First-principles data

When MgHg2SeTe2 (space group No. 156) is calculated with PBE, the Hill shear modulus is 12.61 GPa, the isotropic Young's modulus in the Voigt–Reuss–Hill (VRH) scheme is 33.88 GPa, the stiffness matrix element C11 is 56.56 GPa, the stiffness matrix element C12 is 28.34 GPa, the stiffness matrix element C13 is 23.77 GPa and the stiffness matrix element C33 is 60.44 GPa. We ran PBE on Ga3Ge (space group No. 194) and found that its electronic DOS in a window of about ±0.2 eV centered on the Fermi energy is 0.471 states/eV per atom. When ordered Na0.5Li0.5S (space group No. 156) is calculated with PBEsol, the length of lattice vector a is 4.220 Å, the cell length c is 9.839 Å, the density is 2.058 g cm⁻³, the mean distance to the closest neighbouring atom is 2.443 Å, the shortest Na–neighbor distance in the first coordination shell is 2.666 Å and the longest Na–X distance (X = first-shell neighbor) is 2.863 Å. When CoAl (space group No. 166) (+1.5% [11-20] uniaxial strain, lateral dimensions fixed) is calculated with PBEsol, the magnetic moment is 0.32 μ_B/atom. We ran revPBE on CaScBiTe2Se2 (space group No. 10) and found that its directionally averaged hole effective mass (harmonic mean) is 0.399 mₑ. We ran PET-OMat-S (machine-learned potential) on Fe9Co5Ni2 (space group P4/mmm) and found that its stiffness matrix element C44 is 115.8 GPa, its Poisson's ratio (Voigt–Reuss–Hill average) is 0.339, its longitudinal sound velocity vl (polycrystalline) is 5.513 km s⁻¹, its transverse acoustic velocity vT in polycrystalline form is 2.723 km s⁻¹ and its Debye temperature ΘD from the average sound velocity is 403.1 K. When W5Mo2N7 (space group P-6m2) (+1% uniaxial strain along [0001]) is calculated with MS2, the electronic DOS in a window of about ±0.4 eV centered on the Fermi energy is 0.530 states/eV per atom. When Au2ZnSnSe4 (space group I-42m) is calculated with PBEsol, the E_form is -0.19 eV atom⁻¹. We ran r²SCAN on MoN (space group No. 194) (+2.4% [0001] uniaxial strain, lateral dimensions fixed) and found that its energy relative to the unstrained structure is 12.86 meV/atom and its σ_uniaxial (tensile > 0) is 16.93 GPa. We ran PET-OMAD-S (machine-learned potential) on ZnTiAg2 (space group No. 225) and found that its mean atomic volume is 15.7 Å3/atom. When Mo2VWS8 (space group No. 187) is calculated with LDA, the electronic DOS in a window of about ±0.4 eV centered on the Fermi energy is 0.211 states/eV per atom, the maximum atom-resolved spin moment is 0.000 μ_B and the degree of spin polarisation around EF is -8.05 %. We ran PBE on Cd2GeSiN4 (space group Pc) and found that its directionally averaged hole effective mass (harmonic mean) is 1.152 mₑ.